Simulation summary

rev-vdW-DF2 predicts that cyclo[C(CH<sub>3</sub>)(SiCl)CHCHCHCH]* on Si-terminated PtSi(011) (lattice axes b < a < c) (remark: the surface itself rearranges) has a shortest bond from adsorbate Si to surface Pt of 2.46 Å, a shortest bond from adsorbate Si to surface Si of 2.48 Å, a shortest bond from adsorbate C to surface Si of 1.95 Å, a longest C-C bond length within the adsorbate of 1.57 Å, a C-Si bond length within the adsorbate of 2.00 Å and a Si-Cl bond length within the adsorbate of 2.11 Å. r2SCAN+rVV10 predicts that SiH<sub>4</sub> on an otherwise clean Pt(111) surface (coverage 0.94 per nm², reacted: split into SiH (on Pt) and 3 × H (on Pt), 3 Si-H bonds opened) has a shortest bond from adsorbate Si to surface Pt of 2.27 Å and a shortest bond from adsorbate H to surface Pt of 1.84 Å.